ZnS (space group No. 8), C_S center (site 4 of 5), sublattice concentration 1/20 by PBEsol -> substitutional energy 6.04 eV
hexagonal perovskite NiBaO3, Si_Ni center, sublattice concentration 1/6 by r2SCAN -> substitutional energy -5.61 eV
Sc4SiTe3 (space group P2/c), S substituting for Te (site 1 of 3), 1 in 12 by PBEsol -> substitutional energy -1.32 eV
delta-Ni2Al3, Sc_Al center (6-fold site), sublattice concentration 1/18 by mBEEF -> substitutional energy 1.06 eV
In2Ni6N (space group No. 225), Sn_In center, sublattice concentration 1/8 by MACE-MPA-0 (machine-learned potential) -> substitutional energy -0.13 eV
Sn3PtS4Se4 (space group Pm), Al substituting for Sn (next to 3 S and 3 Se), 1 in 6 by r2SCAN+D3(BJ) -> substitutional energy -0.49 eV
Cd2Mg2STe3 (space group No. 6), As_S center, sublattice concentration 1/4 by optB88-vdW (remark: doubtful: it includes the strain energy of another functional's geometry) -> substitutional energy 2.44 eV
Chevrel-phase Mo3Se4, N_Se center (3-fold site), sublattice concentration 1/16 by r2SCAN+D3(BJ)-ATM -> substitutional energy 1.39 eV